{"formula": "O interstitial at the SiO2/Si0.75Ge0.25(110) interface (Si0.75Ge0.25 strained to Si)", "case": "0.3 Å into the amorphous SiO2 from interface 1, bonded to 2 Si at charge 0", "xc": "HISS", "remark": "one site in one model; shallow levels aren't counted; the defect moves or rebonds away from this site", "defect charge q stable over the whole Si0.75Ge0.25 bandgap [e]": 0.00}
{"formula": "Ta(NtBu)(NEt2)3 adsorbed on Ge(100)-(2×1), with one OH and one H on each dimer, and every OH on the same side of the row", "case": "intact molecule, surface coverage 0.39 nm^-2", "xc": "RPBE-D3//r2SCAN+rVV10", "remark": "not checked against measurements; at best metastable, as a reacted form is lower in r2SCAN+rVV10", "binding energy to the surface (negative if bound) [eV]": -0.98}
{"formula": "(Ga, Gd)-codoped AlN in the rocksalt structure (16.7% and 16.7% of cation sites, respectively)", "case": "no applied stress, one SQS realization with cell contents Al32Ga8Gd8N48", "xc": "r2SCAN+rVV10", "effective CN of Al": 5.4, "mean bond length at Al sites [Å]": 2.048, "effective CN of Gd": 5.9, "mean bond length at Gd sites [Å]": 2.318, "effective CN of Ga": 4.8, "mean bond length at Ga sites [Å]": 2.074}
{"formula": "the aqueous cleavage of the Sn-N bond of SnF3-NHSn(OH)3 (a cluster model of the oxidised surface of a nitride of Sn) by H2O2 (keeping its O-O bond)", "case": "3 further explicit waters, etchant at 1 mol/L, a path on which the metal first binds the new group", "xc": "ωB97M-V/SMD//B3LYP-D4", "remark": "this method missed its lab check; the change with temperature is unreliable; the metal has fewer neighbors than in many solids, so may react far more easily than its film; the metal may hold too few waters; ωB97M-V's barriers on metals are below measured ones; forms with a further bridge, which can be much lower, were left out", "Gibbs energy of activation at 80 °C taken as the largest increase from the reactants or any preceding minimum [kJ/mol]": 82.2, "log10 of the per-bond transition state theory rate in s⁻¹ at 80 °C in 1 M etchant": 0.7}